First-principles data

MACE-MPA-0 (machine-learned potential) run on Hf3ZrC2Te2 in P3m1, trigonal finished: incompressibility = 162 GPa
HSE run on W2GaC in P63/mmc, hexagonal finished: incompressibility = 231 GPa
GGA-PBEsol run on MgCdS2 in P4/mmm, tetragonal finished: incompressibility = 83 GPa
r²SCAN run on Lu2Zr2S7 in Fd-3m, cubic finished: incompressibility = 85 GPa
PET-OMat-S (machine-learned potential) run on VReFe4 in F-43m finished: incompressibility = 199 GPa
SOGGA11 run on MgZrS2 in P63/mmc, on the lattice of MgZrSe2 finished: incompressibility = 53 GPa
r²SCAN run on NbSn2 in Fddd, orthorhombic finished: incompressibility = 104 GPa
r²SCAN run on ScInGe in Cmcm, orthorhombic finished: incompressibility = 76 GPa
PET-MAD-S 1.6+D3(BJ) (machine-learned potential) run on B2Al4P3Sb3 in P-4m2, tetragonal finished: incompressibility = 78 GPa
DFT-LDA run on BaZnSi in P63/mmc finished: incompressibility = 54 GPa
MACE-MPA-0 (machine-learned potential) run on Pu2O2Se in P-3m1 finished: incompressibility = 106 GPa
PET-OMAD-S (machine-learned potential) run on Hf3ZrP4 in P3m1, trigonal finished: incompressibility = 146 GPa
BEEF-vdW run on Ca3SbBrCl2 in P4/mmm finished: incompressibility = 31 GPa
SevenNet-l3i5 (machine-learned potential) run on RuRhCo2Al4 in I4/mmm, tetragonal finished: incompressibility = 202 GPa
PET-OMat-S (machine-learned potential) run on Cd2PbSiP4 in I-42m, tetragonal finished: incompressibility = 58 GPa
MACE-MPA-0 (machine-learned potential) run on Co2B3 in P63/mmc, hexagonal (remark: doubtful: it relaxed to a cell whose proportions differ from the given one's by over 8%) finished: incompressibility = 251 GPa
PET-OMat-S (machine-learned potential) run on Sc5FeAg4 in P4/mmm finished: incompressibility = 84 GPa
HSE run on HfOs4Zn2Ge in P4/mmm, tetragonal finished: incompressibility = 245 GPa
PET-MAD-S 1.6 (machine-learned potential) run on Y3Ag2Al7 in R-3m, rhombohedral finished: incompressibility = 79 GPa
GGA-PBEsol run on Cs2KMoCl6 in Fm-3m, cubic finished: incompressibility = 20 GPa
GGA-PBEsol run on Ca3Cu7MgZn in R-3m, rhombohedral, R-3m configuration, 100% heteroatomic pairs finished: incompressibility = 75 GPa
PET-MAD-S 1.6 (machine-learned potential) run on V2CTe in P63/mmc, hexagonal finished: incompressibility = 155 GPa
r²SCAN run on PdAuIn2 in P-3m1 finished: incompressibility = 95 GPa
MACE-MPA-0 (machine-learned potential) run on Pb3SnCd2Se6 in P-3m1, trigonal finished: incompressibility = 48 GPa
MACE-MPA-0 (machine-learned potential) run on NbTa4Mo in C2/m, on the lattice of NbW4Mo finished: incompressibility = 363 GPa
r²SCAN run on TiAg2Al in Fm-3m, cubic, keeping the TiCu2Al lattice finished: incompressibility = 302 GPa
GGA-PBEsol run on Ag7Cu in Fm-3m, cubic finished: incompressibility = 122 GPa
PET-OMAD-S (machine-learned potential) run on VWSi2C4 in P3m1, trigonal finished: incompressibility = 219 GPa
PET-OMat-S (machine-learned potential) run on Ta12CoRh3 in Fm-3, cubic finished: incompressibility = 205 GPa
MACE-MPA-0 (machine-learned potential) run on Rb3CoH6 in Fm-3m finished: incompressibility = 25 GPa
r²SCAN run on GaSb in Pa-3, cubic finished: incompressibility = 52 GPa; vs experimental value: GaSb (4-coordinated, F-43m): bulk modulus 56.1 GPa
GGA-PBEsol run on Ag2ZnSi2 in C2/m finished: incompressibility = 96 GPa